- gas-phase dissociative ionization e⁻ + ZnMe(SMe) → ZnMe + SMe⁺ (rearranged) + 2 e⁻: PBE0-D3(BJ)//ωB97X-D3(BJ) (remark: not checked against measurements) thermodynamic threshold energy at 0 K 11.31 eV
- product complex of the vapor-phase ligand redistribution InHF₂ + BH₃ → InH₂F + BH₂F, spin multiplicity 1: r²SCAN-D4//ωB97X-D3(BJ) (remark: not checked against measurements) enthalpy change from the free reactants at 298 K -208.0 kJ/mol
- wurtzite GaN, Zn_Ga–Li_Ga complex, charge -1, spin 1, about Cs symmetry, nucleus: Ga with 4 N at 1.92 to 1.96 Å, 4.78 Å from the atom with the most spin, mean of 2 alike: r²SCAN on HSE06 geometries (remark: the isotropic part lacks core polarization; in a test radical the isotropic part was over 25% off the all-electron value) A_iso(⁶⁹Ga) -51.7 MHz, Ga-69 dipolar hyperfine constant A_dip (A∥ = A_iso + 2A_dip) -0.59 MHz
- clean (111) surface of copper, surface Cu atom (bonded to 9 Cu, and to Cl of the adsorbate; level with the adsorbate-free surface's top heavy atom; one of 6 alike) beside the adsorbed product of the step WCl4* → WCl3* + Cl* (earlier: WCl5 dissociates at its bond to Cl), surface coverage 1.14 nm⁻²: PBEsol ΔSCF on r²SCAN+rVV10 geometries (remark: its lab check passed, but had no case like this; the product may have lower forms) Cu 2p3/2 binding energy (referenced to the Fermi level, calibrated to one measured line) 932.57 eV, Cu 2p3/2 BE shift from the substrate signal -0.24 eV
- hydroxylated monoclinic ZrO₂ (1̄11) facet with 4.5 μ-OH groups per nm², C atom (bonded to 2 H, O and C) of intact adsorbed SiMe3(OEt), surface coverage 0.75 nm⁻²: PBEsol ΔSCF on r²SCAN+rVV10 geometries (remark: its lab check passed, but had no case like this; a bond of the surface opens) C 1s binding energy (referenced to the vacuum level of the adsorbate-free surface, calibrated to one measured line) 291.73 eV
- 2×1-reconstructed silicon (100) surface with each dimer capped by one OH and one H, every OH at the same end along the row, reaction O-H* + AlMe2(OiPr) → O-AlMe(OiPr)* + CH4 (first ligand exchange), cell area 1.18 nm²: HSE06-D3(BJ)//r²SCAN+rVV10 (remark: its k-points omit Γ, so the gap may be too wide) computed band gap of the thin slab before the reaction step (surface states included) 1.99 eV, vacuum-aligned highest occupied eigenvalue of the initial slab -5.25 eV, slab ε_LUMO referenced to the vacuum level (before reaction) -3.26 eV, computed HOMO–LUMO gap of the thin slab at the TS (including surface states) 1.99 eV, computed post-reaction bandgap of the thin slab with surface states included and any volatile product desorbed 1.97 eV, E_HOMO (slab, vs. vacuum, after reaction, any gas product removed) -4.91 eV
- the reaction SiH4* → SiH3* + H* on Si-terminated tetragonal WSi2(112) precovered with 8.0 Cl per nm², 1.24 nm² cell: rev-vdW-DF2 (remark: this method missed its lab check on clean surfaces' barriers; the surface itself rearranges; the layer rearranges into a lower form than its reference; the layer has a lower arrangement that the search missed; counts from the reactant's rearranged layer; may include a further rebuilding of the surface) energy barrier for the surface reaction from the adsorbed initial state 1.68 eV
- bare monoclinic HfO2(001), F atom (bonded to C; F-C 1.43 Å; one of 2 alike) of intact adsorbed hexafluorobutadiene, coverage 0.95 per nm²: HSE06 ΔSCF on r²SCAN+rVV10 geometries (remark: not checked against measurements; the surface is metastable, as it has a lower form; at best metastable, as a reacted form is lower; a bond of the surface opens) F 1s binding energy shift with respect to the mean F bonded to C in the free C₄F₆ molecule (2 atoms) -2.92 eV
- clean (0001) surface of ruthenium, C atom (bonded to H and 2 C, and to Ru of the surface; one of 3 alike) of intact adsorbed ZrCp(NMe2)3, surface coverage 0.99 nm⁻²: r²SCAN on r²SCAN+rVV10 geometries (remark: partly dissociated, with a bond stretched by over 18%) Q_Bader of C (ground state) -0.14 e, Bader charge of C with the core hole (hole charge included) -1.17 e, Bader electrons gained by the adsorbate upon core-hole creation (overestimates the charge transfer) 0.89, full span of initial-state C 1s XPS shifts within the set of like atoms (highest − lowest) 0.16 eV
- amorphous indium gallium oxide with an atomic In:Ga ratio of 2:1, O atom (bonded to 2 In and 1 Ga at 1.93 to 2.15 Å), undefected host, quenched structure no. 8: r²SCAN with semicore states (remark: such values missed their lab check; a learned potential made the glass) C_Q(¹⁷O) 3.78 MHz
- Al₂O₃/cation-terminated In₀.₅Ga₀.₅As(001), Ga atom (bonded to 1 O at 1.83 Å and 2 As at 2.45 to 2.47 Å; 3.2 Å from the defect's centre; 0.6 Å into the In0.5Ga0.5As from the interface) at an O vacancy (charge 0; 0.8 Å into the amorphous Al2O3 from the interface) in a stack: r²SCAN ΔSCF on HSE06 geometries (remark: atoms' shifts narrowly missed their lab check; one small model of the interface; the alloy is an ordered stand-in; atoms move off their sites) Ga 2p binding energy shift with respect to the same atom without the defect 0.09 eV
- transition state of the gas-phase silylation Ni(CH2CHCH2)Cp + Si2Cl6 → Ni(SiCl3)Cp + SiCl3CH2CHCH2, triplet channel: ωB97X-D3(BJ) r_Si–C (forming bond) 1.89 angstrom, Mayer bond order (MBO) of the Si–C bond being formed 1.03
- cubic TiC (space group Fm3̄m, no. 225), vanadium at an interstitial site: r²SCAN (remark: not checked against measurements) V defect formation energy (reference: elemental bulk V) 6.56 eV
- initially bare α-quartz SiO2(0001), closed by siloxane bridges, after replacing 2.8 O per nm² by 2 Cl each, reaction O(surface) + 2 HCl(g) → 2 Cl(surface) + H2O(g), 1.44 nm² cell: RPA@PBEsol//r²SCAN+rVV10 (remark: not checked against measurements; a rebuilt layer, which a real surface needn't reach) mean ΔE_rxn from zero up to this coverage -0.20 eV
- cubic NiAl (space group Pm3̄m, no. 221), random distribution of Ru on the Ni sublattice, 2.8 defects per 100 lattice sites, i.e. 6% of the Ni sublattice: PBEsol theoretical density 6.18 g/cc, volume dilatation referred to a perfect lattice of as many sites (uncertain by no less than 0.5 percentage points) 1.3 %
- gaseous GeMeI3, name: triiodo(methyl)germane: G0W0@ωB97X-D3(BJ)//ωB97X-D3(BJ) EB of occupied level 1 (numbered from the HOMO, degenerate levels grouped) 9.6 eV, EB of occupied level 2 (numbered from the HOMO, degenerate levels grouped) 9.8 eV, EB of occupied level 3 (numbered from the HOMO, degenerate levels grouped) 10.0 eV, EB of occupied level 4 (numbered from the HOMO, degenerate levels grouped) 10.3 eV, EB of occupied level 5 (numbered from the HOMO, degenerate levels grouped) 11.9 eV, EB of occupied level 6 (numbered from the HOMO, degenerate levels grouped) 12.3 eV
- HfZrO4 (space group Cmmm), Re on Hf's site: r²SCAN with HSE06 band edges (remark: spin-orbit coupling matters here, and is left out; less sure for a partly filled d or f shell; a charge may not be stable; the host's gap may be too narrow) trap level Et − Ev (1−/2−) 4.74 eV, trap depth Ec − Et (1−/2−) 0.56 eV
- reaction Ru(EtCp)2* → Ru(cyclo[C(CHCH3)CHCHCHCH])(EtCp)* + H* on Al-terminated RuAl(100) precovered with 22.3 Ru per nm², supercell area of 1.61 nm²: RPBE//rev-vdW-DF2 (remark: an adsorbate's ring lies on the surface, and has nearly left its metal; it may split as it lands; the search may have missed a lower arrangement of the layer) energy barrier for the surface reaction from the adsorbed initial state 0.16 eV
- hexagonal SiC (space group P6₃mc, no. 186), Si-site As at an a-type TED, 4H crystal, dislocation running along [0001], b = 1/3⟨11-20⟩, plane of glide (11̄00), energetically preferred core of those found, line coverage of one defect per 10.1 Å: HSE06 on r²SCAN geometries (remark: not checked against measurements) most stable charge state at the dislocation core with the Fermi level at mid-gap 0.00 e, most stable charge state in the bulk with the Fermi level at mid-gap 1 e, Fermi level above the bulk VBM at which the defect at the core changes between charge states +1 and 0 1.17 eV, Fermi level above the bulk VBM at which the defect at the core changes between charge states 0 and -1 1.57 eV
- SiH₃N(CH₃)₂/C54-TiSi₂(111) (Si termination, C₆H₆ precoverage 1.7 nm⁻²), supercell area of 1.82 nm²: r²SCAN+rVV10//rev-vdW-DF2 (remark: the same calculation in rev-vdW-DF2 missed its lab check on clean surfaces) chemisorption or physisorption energy (negative if bound) -1.06 eV
- reaction Ni(iPr-dad)2(g) + Si2H6(g) → NiSi2(s) + 2 iPr-dad(g) + 3 H2(g), iPr-dad: 1,4-diisopropyl-1,4-diazabutadiene: r²SCAN+rVV10//rev-vdW-DF2 (remark: this method missed its lab check, putting depositions too far uphill) ΔE_elec of reaction -0.63 eV, reaction free energy ΔG(T = 200 °C, pi = 1 bar for each gas) -2.78 eV, reaction free energy ΔG(T = 300 °C, pi = 1 bar for each gas) -3.19 eV, reaction free energy ΔG(T = 400 °C, pi = 1 bar for each gas) -3.59 eV
- interstitial H near the interface of HfO2 on GaN(0001), 1.2 Å into the GaN from interface 1, the Ga face, (0001), of GaN against HfO2, bonded to 1 N at charge +1, bonded to 1 Ga + 1 Hf at charge -1: HISS (remark: one site in one model; shallow levels aren't counted; its depth differs with its charge) stable charge state at the VBM of GaN 1 e, equilibrium charge state with EF at the conduction band edge of GaN -1 e
- tetragonal (P42/nmc) Hf0.5Zr0.5O2 with Al on 6.25% of the cation sites and F on 3.12% of the anion sites, stress-free, one quasi-random Hf15Zr15Al2O62F2 cell: HSE06 on r²SCAN+rVV10 geometries (remark: not checked against measurements) computed bandgap energy (counting any defect levels) 5.8 eV
- (111) face of bare silver, ordered monolayer of the phosphonic acid C6H7O3P (R-PO(OH)2 → RPO3H* + ½ H2, R = phenyl), molecules packed at 3.47 per nm², 1 to a cell: rev-vdW-DF2 (remark: this kind of calculation missed its lab check) height of the monolayer's topmost atom above that of the uncoated surface, excluding hydrogen atoms 6.9 angstrom
- bilayer of WSiGeN4 (N-Si-N-W-N-Ge-N from the bottom) midway between AbBcBbA BcCaCcB and AbBcBbA CaAbAaC stacking, stacking written from the bottom layer up, anion sites capitalized: HSE06-D3(BJ) on r²SCAN+rVV10 geometries (remark: not checked against measurements; sensitive to the layer spacing, which this method didn't relax) energy relative to AbBcBbA BcCaCcB stacking 16.26 meV per unit cell
- amorphous In-Ga-Zn oxide (In:Ga:Zn = 3:2:1), Ga atom (bonded to 4 O; 3.14 Å from the defect) at an O vacancy (charge 0; the missing O was bonded to 1 In and 2 Ga; nearest metals In at 1.7 Å, Ga at 1.8 Å, Ga at 2.6 Å, Ga at 3.1 Å and In at 3.8 Å): LAK on r²SCAN geometries (remark: such values missed their lab check; a learned potential made the glass) C_Q(⁷¹Ga) 17.2 MHz
- interstitial hydrogen close to the interface of o-HfO₂(100) with amorphous SiO₂, distance to interface 1 = 6.4 Å, in a-SiO₂, CN(O) = 1 at q = +1, CN(Si) = 1 at q = -1: HSE06 (remark: one site in one model; a metastable level; the H stays a proton, with its electrons on the stack's own atoms; this method missed its lab check) (+1/0) charge transition level above the VBM of orthorhombic HfO₂ 4.71 eV, EC − ε(+1/0) for orthorhombic HfO₂ 1.32 eV, defect level (+1/0) above EV of a-SiO₂ 5.17 eV, Ec − E(+1/0), amorphous SiO₂ 2.30 eV
- NiCl₂(101̄4) + 1 NiCl₂ unit, added Ni atom (originally bonded to 4 Cl) carrying 2 Me2amd (the surface has 2 Cl fewer; Me2amd = N,N'-dimethylacetamidinate), 1.44 nm² supercell: r²SCAN+rVV10 (remark: another spin state is close in energy) Bader partial charge on the nickel atom 0.93 e, total Bader charge of the ligands -0.63 e, outward shift of the Ni atom 0.82 angstrom, number of surface atoms still bonded to the Ni atom 0
- clean AlN(11-20), reaction GeH4(g) → GeH3* + H* (dissociative adsorption; GeH3 goes to the N atom and H to the Al atom) at two bonded surface atoms (bare Al and bare N), 1.07 nm² cell: r²SCAN+rVV10 (remark: charges from the smooth valence density) transition-state Bader charge of the reacting nitrogen atom -2.23 e, transition-state Bader charge of the reacting aluminum atom 2.37 e, transition-state Bader charge of the reacting germanium atom 1.48 e, transition-state Bader charge of the reacting hydrogen atom -0.51 e
- amorphous In-Ga-Zn oxide (In:Ga:Zn = 2:3:1), O atom (bonded to 1 In and 2 Ga; 2.52 Å from the defect) at interstitial H (charge +1; as a hydroxyl; nearest metals Ga at 2.6 Å, Ga at 2.6 Å, In at 2.7 Å, Zn at 2.8 Å and Ga at 2.8 Å): r²SCAN (remark: not checked against measurements; a learned potential made the glass; includes a lasting rearrangement of the glass; without the cell's charged background, about 0.2 eV higher per unit of positive charge; with the core hole its sign may differ) initial-state ΔBE(O 1s) vs. the O mean in the defect-free film -0.25 eV, O 1s BE shift (initial state only, same atom, defective minus pristine) 0.16 eV
- aqueous hydrolysis of the silicon model compound Si(SiH₃)₂(OH)-SiH₃ at the Si-Si bond, +6 explicit H2O, pure H2O, associative: ωB97M-V/SMD//B3LYP-D4 (remark: this method missed its lab check) electronic energy of the second transition state (hydrogen transfer) with respect to the isolated reactants 38.2 kJ/mol
- CH₃NH₂_ads → CH₃_ads + NH₂_ads on ScSi(010) (Sc/Si-term., c < a < b): r²SCAN+rVV10//rev-vdW-DF2 (remark: not checked against measurements) ΔEr (each adsorbed species calculated separately) -1.24 eV